## stillwellite-type BaBAsO₅ (011̄2) surface
DFT (r2SCAN) results
surface energy: 0.70 J/m²

## NbSiO4 (Pmmn), (111) surface
DFT (r2SCAN) results
remark: may be polar
surface energy: 1.37 J/m²